DFT results

Calculations on PbNiO₂ [C2/c, monoclinic] with r2SCAN+U yield a theoretical least direct gap of 1.96 eV.
With HSE06, we obtain for Mg₂AlTaN₄ [Pc, monoclinic] a theoretical least direct gap of 5.15 eV and a theoretical band gap with spin-orbit coupling of 4.67 eV.
Calculations on MgAs₂O₆ [P-31m, trigonal] with HSE06 yield a theoretical least direct gap of 5.41 eV.
Calculations on KNaSb₂Se₂S₂ [P1, triclinic] with HSE06 yield a theoretical least direct gap of 1.54 eV and a theoretical band gap with spin-orbit coupling of 1.49 eV.
With HSE06, we obtain for Ge₅Si₇As₂ [P3m1, trigonal] a theoretical least direct gap of 1.15 eV.
With HSE06, we obtain for ZnWN₂ [P3m1, trigonal] a theoretical least direct gap of 1.92 eV, a density of 11.00 g/cm³ and an energy above competing phases of 8 meV/atom.
Calculations on Tl3TmF6 [P21/c] with HSE06 (remark: 4f levels left out) yield a theoretical least direct gap of 5.07 eV.
With HSE06, we obtain for TlCuZrSe₃ [Cmcm, orthorhombic] a theoretical least direct gap of 1.08 eV.
With HSE06, we obtain for EuZnGaSi5As2 [P-3m1] a theoretical least direct gap of 1.10 eV.
With HSE06, we obtain for KBa₄Bi₃O [I4/mcm, tetragonal] a theoretical least direct gap of 1.41 eV and a theoretical band gap with spin-orbit coupling of 1.07 eV.
With HSE06, we obtain for Na4Ga3Si3O12Br [P-43n] a theoretical least direct gap of 5.69 eV.
With HSEsol, we obtain for SnTa2O6 [Cm] a theoretical least direct gap of 3.62 eV, a theoretical band gap with spin-orbit coupling of 3.45 eV, a density of 7.83 g/cm³ and an energy above competing phases of 10 meV/atom.
With r2SCANh, we obtain for Cu₃Ta₇O₁₉ [P6₃/m, hexagonal] a theoretical least direct gap of 2.34 eV, a theoretical band gap with spin-orbit coupling of 2.15 eV, a density of 8.67 g/cm³ and an energy above competing phases of 16 meV/atom.
Calculations on Ba6Sn2NBr [P21/c] with HSE06 yield a theoretical least direct gap of 0.97 eV.
With HSE06, we obtain for Cs₄CdPdTe₄ [Ibam, orthorhombic] a theoretical least direct gap of 1.61 eV and a theoretical band gap with spin-orbit coupling of 1.45 eV.
Calculations on LiHoS₂ [R-3m, rhombohedral] with HSE06 (remark: 4f levels left out) yield a theoretical least direct gap of 3.97 eV.
With r2SCAN+U, we obtain for PtTiO₄ [Cmmm, orthorhombic] a theoretical least direct gap of 0.28 eV.
Calculations on Y₃Cu₃O₈ [Cmc2₁, orthorhombic] with r2SCAN+U yield a theoretical least direct gap of 0.75 eV.
Calculations on wurtzite InN [P6₃mc, hexagonal] with HSE06 yield a theoretical least direct gap of 0.71 eV, a density of 6.93 g/cm³ and an energy above competing phases of 74 meV/atom. When InN (P63mc) is measured, the band gap is 0.7 eV (wurtzite, 298 K, approximate) and the density is 6.89 g/cm³ (hexagonal).
With HSE06, we obtain for KBeH₃ [P6₃/mmc, hexagonal] a theoretical least direct gap of 3.28 eV.
Calculations on Tl6UO12 [R-3] with HSE06 yield a theoretical least direct gap of 1.59 eV.
Calculations on AgZnAuSiTe4 [I-4] with HSE06 yield a theoretical least direct gap of 1.13 eV, a density of 6.35 g/cm³ and an energy above competing phases of 17 meV/atom.
With HSE06, we obtain for TlCu₂SbS₄ [C222, orthorhombic] a theoretical least direct gap of 1.12 eV, a theoretical band gap with spin-orbit coupling of 0.82 eV, a density of 5.46 g/cm³ and an energy above competing phases of 29 meV/atom.
Calculations on Cu₂BeSiS₄ [I-4, tetragonal] with HSE06 yield a theoretical least direct gap of 3.06 eV, a density of 3.62 g/cm³ and an energy above competing phases of -21 meV/atom.